DFT results

At the ωB97M-V//ωB97X-D3(BJ) level, the gas-phase dissociative electron attachment e⁻ + SeH(vinyl) → SeH⁻ + C2H3 (remark: not checked against measurements) shows a thermochemical threshold at 0 K of 0.98 eV.
At the ωB97M-V//ωB97X-D3(BJ) level, the gas-phase dissociative ionization e⁻ + Sc(OH)3 → Sc(OH)2 + OH⁺ + 2 e⁻ (remark: not checked against measurements) shows a thermochemical threshold at 0 K of 18.40 eV.
According to B2GP-PLYP-D3(BJ)//ωB97X-D3(BJ), the gas-phase ion-pair dissociation e⁻ + NH2F → NHF⁺ + H⁻ + e⁻ (remark: not checked against measurements; a ground state's spin is unsure) has a thermochemical threshold at 0 K of 15.02 eV.
At the ωB97M-V//ωB97X-D3(BJ) level, the gas-phase dissociative electron attachment e⁻ + MoOBr4 → MoBr4⁻ + O (remark: not checked against measurements; unsure, as CCSD(T) disagrees) shows a thermochemical threshold at 0 K of 1.18 eV.
According to r2SCAN-D4//ωB97X-D3(BJ), the gas-phase dissociative ionization e⁻ + MoOCl(OEt) → MoO(OEt)⁺ + Cl + 2 e⁻ (remark: not checked against measurements) has a thermochemical threshold at 0 K of 12.01 eV.
According to CCSD(T)//ωB97X-D3(BJ), the gas-phase dissociative ionization e⁻ + FeH2(CO) → FeH(CO)⁺ + H + 2 e⁻ (remark: not checked against measurements; a ground state's spin is unsure) has a thermochemical threshold at 0 K of 9.65 eV.
At the r2SCAN-D4//ωB97X-D3(BJ) level, the gas-phase dissociative ionization e⁻ + CF2=CFCH=CH2 → C2F3 + C2H3⁺ + 2 e⁻ (parent molecule: 1,1,2-trifluoro-1,3-butadiene) shows a thermochemical threshold at 0 K of 13.82 eV.
At the ωB97M-V//ωB97X-D3(BJ) level, the gas-phase ion-pair formation e⁻ + ScH2(OH) → ScH(OH)⁺ + H⁻ + e⁻ (remark: not checked against measurements) shows a thermochemical threshold at 0 K of 8.60 eV.
At the PBE0-D3(BJ)//ωB97X-D3(BJ) level, the dissociative attachment process e + SnHBr2 → Br + SnHBr⁻ in the gas phase (remark: not checked against measurements) shows a thermochemical threshold at 0 K of 0.53 eV.
According to r2SCAN-D4//ωB97X-D3(BJ), the gas-phase ion-pair dissociation e⁻ + YOBr → YO⁺ + Br⁻ + e⁻ (remark: not checked against measurements) has a thermochemical threshold at 0 K of 6.91 eV.
According to ωB97M-V//ωB97X-D3(BJ), the fragmentation of an isolated BCl2(OSiH3) molecule into BCl2⁻ and SiH3O upon electron attachment (remark: not checked against measurements) has a thermochemical threshold at 0 K of 5.03 eV.
According to PBE0-D3(BJ)//ωB97X-D3(BJ), the gas-phase dissociative ionization e⁻ + Se(NH2)(OiPr) → Se(OiPr) + NH2⁺ + 2 e⁻ (remark: not checked against measurements) has a thermochemical threshold at 0 K of 13.62 eV.
At the B2GP-PLYP-D3(BJ)//ωB97X-D3(BJ) level, the gas-phase dissociative electron attachment e⁻ + HfMe(NMe2)2 → HfMe(NMe2)⁻ + NMe2 (remark: not checked against measurements) shows a thermochemical threshold at 0 K of 3.80 eV.
At the r2SCAN-D4//ωB97X-D3(BJ) level, the gas-phase dissociative electron attachment e⁻ + Sb(NMe2)2 → Sb(NMe2)⁻ + NMe2 (remark: not checked against measurements) shows a thermochemical threshold at 0 K of 0.90 eV.
At the B2GP-PLYP-D3(BJ)//ωB97X-D3(BJ) level, the dissociative attachment process e + IrF3Cl → Cl + IrF3⁻ in the gas phase (remark: not checked against measurements; a ground state's spin is unsure) shows a thermochemical threshold at 0 K of -0.06 eV.
At the r2SCAN-D4//ωB97X-D3(BJ) level, the gas-phase dissociative electron attachment e⁻ + BCl2(NEtMe) → BCl2⁻ + NEtMe (remark: not checked against measurements) shows a thermochemical threshold at 0 K of 3.84 eV.